Experimentally, unstrained BaSe (NaCl structure, Fm-3m) has a smallest direct gap of 3.66 eV (2 K, at X). We ran HSE06@PBE on rock-salt BaSe in Fm-3m (-1.5% uniaxial strain along [110], other dimensions held) and found that its calculated minimum vertical band gap is 2.876 eV. When NaCl (NaCl type, Fm-3m) at ambient pressure is measured, the band gap is 8.5 eV. When NaCl (at 6 GPa) is calculated with GW (G0W0 from PBE), the calculated minimum vertical band gap is 8.756 eV.